First-principles data

At the optB88-vdW level, Cd replacing Mg in cubic CaMg4Y (space group F-43m) (substituted fraction x = 1/16) shows a DOS within ~0.4 eV of EF of 0.777 states/eV per atom.
According to GGA-PBE, a neutral In vacancy in a sheet of InGaSe2 (32-atom cell) (remark: doubtful) has an electron work function of 5.9 eV.
According to r²SCAN, a neutral Ni-on-Fe antisite in FePdNi2 (space group P4/mmm) (32-atom cell) has a DOS within ~0.4 eV of EF of 0.719 states/eV per atom, a degree of spin polarisation around EF of -62.25 %, a total spin magnetic moment of the cell of 38.08 μ_B and a highest spin moment of any atom of 3.301 μ_B.
At the SevenNet-l3i5 (machine-learned potential) level, a neutral N vacancy in tetragonal TiNbN2 (space group I4_1/amd) (32-atom supercell, referenced to the pure elements) shows an E_form of 2.0 eV.
At the PET-OMat-S (machine-learned potential) level, P replacing C in cubic Hf4C3N (space group Pm-3m) (substituted fraction x = 1/12) shows a substitution energy E_sub of 1.2 eV.
According to PBE+D3(BJ), cubic LiAgTe (space group F-43m) has a calculated lowest direct bandgap of 0.776 eV.
In the lab, Co (phase not stated) shows a mean surface energy of 1.95 J/m² (at melting point). At the GGA-PBEsol level, the (001) face of cubic Co (space group Fd-3m) (6.0-Å-thick slab) (remark: doubtful: it includes the strain energy of another functional's geometry) shows a surface energy γ of 3.6 J m⁻².
According to PBE+D3, Au replacing Cd in tetragonal CdZn2S3 (space group I-4m2) (substituted fraction x = 1/5) has a substitution energy E_sub of 2.4 eV.
At the PET-MAD-S 1.6 (machine-learned potential) level, the (100) face of monoclinic Ti2SiGe (space group C2/m) (6.5-Å-thick slab) shows a surface energy γ of 1.0 J m⁻².
At the GGA-PBEsol level, trigonal HgZnSeTe (space group P3m1) shows a Voigt–Reuss–Hill shear modulus of 16.59 GPa, an E_VRH of 44.60 GPa, an elastic stiffness c11 of 65.97 GPa, an elastic stiffness c12 of 37.16 GPa, an elastic stiffness c13 of 33.47 GPa and an elastic stiffness c33 of 93.94 GPa.
At the PET-MAD-S 1.6 (machine-learned potential) level, BaHfZn2 (space group P4/mmm) shows a lowest ω_opt(Γ) (< 0 if imaginary) of 64.89 1/cm.
According to PBEsol+D3, the (11-20) face of trigonal LiAlS2 (space group P3m1) (11.3-Å-thick slab) has an ionization energy of 5.9 eV.
According to optB86b-vdW, trigonal GaAlAs2 (space group P3m1) (with -0.8% equibiaxial strain applied parallel to (0001)) has a calculated largest eigenvalue gap in the neighborhood of the Fermi level of 0.760 eV and a calculated E_gap (HOMO-LUMO) of 0.760 eV.
Measurements on AlN (P63mc) find a band gap of 6.28 eV (hexagonal, 0 K). According to SCAN, wurtzite AlN (space group P6_3mc) has a calculated Eg of 4.8 eV.
According to MACE-MPA-0+D3(BJ) (machine-learned potential), ZnSnO3 (space group C2/m) has a Voigt–Reuss–Hill shear modulus of 44.93 GPa and an E_VRH of 120.6 GPa.
At the GGA-PBE level, the (010) face of orthorhombic BaCa2F6 (space group Immm) (11.7-Å-thick slab) shows a nearest-neighbor distance averaged over all atoms of 2.423 Å, a z_max − z_min of the slab's atomic positions of 10.80 Å and a minimum atomic pair distance r_min of 2.256 Å.
According to r2SCAN+D3(BJ), the (100) face of orthorhombic SrBiO2I (space group Cmcm) (5.9-Å-thick slab) has an ionization energy of 6.6 eV.
According to GGA-PBE, a neutral Cd vacancy in tetragonal Cd2SSe (space group P-4m2) (32-site supercell) (remark: doubtful: the moment doesn't fit the electron count, so bands are partly filled on this k-mesh) has a total spin magnetic moment of the cell of 0.889 μ_B and a highest spin moment of any atom of 0.144 μ_B.
At the GGA-PBEsol level, a neutral Si vacancy in tetragonal Hf2Si2PI (space group P4mm) (24-site supercell) shows a mean radial shift ⟨Δr⟩ of the defect's first neighbours (negative if inward) of -0.009 Å and a maximum host-atom displacement of 0.075 Å.
According to GGA-PBE, Bi substituting for Hf in Ti2HfCN2 (space group P-3m1) (1 in 4) has a DOS within ~0.4 eV of EF of 0.292 states/eV per atom.
At the WC level, the (100) face of monoclinic CoCu4 (space group C2/m) (3.7-Å-thick slab) shows a net magnetization of 0.4 Bohr magnetons per atom.
At the HSE level, the (101) face of bct C (space group I4/mmm) (hydrogen-terminated film, 8.6 Å thick) shows an ionization energy of 3.7 eV.
At the LDA (VWN) level, the (001) face of body-centered cubic Ta (11.5-Å-thick slab) shows a DOS within ~0.2 eV of EF of 1.087 states/eV per atom.
At the HSEsol level, the (11-20) face of trigonal Al2PAs (space group P3m1) (9.9-Å-thick slab) shows a calculated lowest direct bandgap of 2.478 eV.